According to PBEsol+D3(BJ), the (110) surface plane of zinc-blende InP (space group F-43m) (12.6 Å thin film) has a calculated minimum direct energy gap of 0.956 eV. In the lab, bulk InP (cubic (-43m), F-43m) shows a band gap of 1.35 eV.

At the DFT-PBE level, ZrTiN (space group Cmmm) shows a unit-cell parameter a of 7.033 Å, a lattice parameter b of 7.676 Å, a unit-cell edge length c of 3.176 Å, a ρ_calc of 5.931 g/cm³, an average nearest-neighbor distance of 2.159 Å and a separation of the closest pair of atoms of 2.114 Å.

According to DFT-PBEsol, Pt substituting for Au in η-AuSn4 (space group Ccce) (25% Pt) has an electronic density of states near the Fermi level (within about 0.4 eV) of 0.409 states/eV per atom.

At the DFT-r2SCAN level, the point defect As_{Ge} in Sr2Ni2SiGe (space group Pmm2) (sublattice concentration 1/4) shows an energy of substitution of -1.22 eV.

At the PBE+D3(BJ) level, the point defect v_{Si}^{0} in GeSiO4 (space group C222_1) (24-atom simulation cell, with respect to the elemental phases) (remark: doubtful: it includes the strain energy of another functional's geometry) shows a formation energy E_f of 14.09 eV.

At the DFT-PBEsol level, the (110) surface plane of CdO (space group Fm-3m) (11.7 Å thin film) shows an average nearest-neighbor distance of 2.288 Å, a separation of the film's two opposite outermost atomic planes of 9.773 Å and a separation of the closest pair of atoms of 2.244 Å.

According to DFT-PBE, the (11-20) surface plane of YLuO3 (space group P-3m1) (5.4 Å thin film) has a surface energy σ of 1.54 J m⁻².

According to DFT-r2SCAN, a (11-20) film of SrAlGe (about 11 Å thick (on the ordered crystal's own axes), with Zn for the outermost Al) has an electron work function of 3.24 eV.

At the DFT-PBE level, Y2Sc2InN5 (space group R3m) shows a unit-cell parameter a of 3.348 Å and a unit-cell edge length c of 40.47 Å.

According to DFT-r2SCAN, a 2D sheet of SnSiS2Se2 has a harmonic average of the effective mass of holes over crystal directions of 0.442 m0 and an average in-plane Young's modulus of the sheet of 82.54 N/m.

According to DFT-PBEsol, a (0001)-oriented film of Co (about 10 Å thick, with palladium in place of the outermost cobalt) has an electron work function of 5.14 eV.

At the DFT-r2SCAN level, the (100) surface plane of Mg5CdO6 (space group C2/m) (13.9 Å thin film) shows a CBM depth below vacuum of 3.02 eV.

According to PET-OMAD-S (machine-learned potential), MgCdAl3InS8 (space group R3m) has a bulk modulus B_0 of 79 GPa.

According to PBEsol+D3(BJ), a 2D sheet of SnSSe (space group C2/m) (layer number N = 1) has a CBM depth below vacuum of 5.26 eV.

At the r2SCAN+D3(BJ) level, the (0001) surface plane of low quartz (SiO2) (10.9 Å thin film) shows a CBM depth below vacuum of 4.24 eV. Experiment gives SiO2 (amorphous) an electron affinity of 0.9 eV (298 K).

According to DFT-PBEsol, the point defect v_{Nb}^{0} in NbMoGe4 (space group Pmc2_1) (24-atom simulation cell) has an electronic density of states near the Fermi level (within about 0.4 eV) of 0.395 states/eV per atom.